DFT results

At the DFT-r2SCAN level, Al4Be2Mn (space group Cmcm) shows an ω_max(Γ) without LO-TO splitting of 498 1/cm, a frequency of the lowest-lying optical mode of 48 1/cm and an RMS phonon frequency of 305 1/cm. According to Boltzmann equation in PET-OMat, on a structure that the potential relaxed and DFT didn't, GdSiBO5 (space group P21/c) (temperature: 300) has an orientationally averaged κph at T = 300 K from the BTE with MLIP force constants of 6.10 W/m·K, a highest principal lattice thermal conductivity at 300 K from the Peierls–Boltzmann equation with a machine-learned force field of 6.83 W/m·K, a min. principal κL (300 K, BTE, MLIP) of 5.57 W/m·K, a κL anisotropy (max/min) at 300 K from the phonon BTE with an ML potential of 1.23, a directionally averaged lattice thermal conductivity κL of the isotopically pure crystal at 300 K from the phonon BTE with an ML potential of 6.15 W/m·K and a MLIP-predicted mean relative line width of the phonon modes at 300 K from the Peierls-Boltzmann equation of 1.33 %. At the DFT-r2SCAN level, Rh2Pt (space group Immm) shows a magnetic moment per atom of 0.00 μ_B/atom. According to HSE06+D3, BiSe (space group C2/m) has a magnetic moment per atom of 0.00 μ_B/atom. According to phonons at Γ and the response to a field (r²SCAN+rVV10), MgNa2Si (space group P4/nmm) has a low-frequency dielectric constant used as input to AMSET of 24.7 and an effective polar optical phonon energy of 30 meV. At the r²SCAN+rVV10 level, TiTe5 (space group Cmcm) shows a bulk modulus K of 26 GPa. At the DFT-r2SCAN level, HgCa2Ge (space group Fm-3m) shows a mean atomic volume of 25.2 A^3/atom. According to DFT-HSE06, B2OS2 (space group P-3m1) has a computed E_gap of 4.19 eV.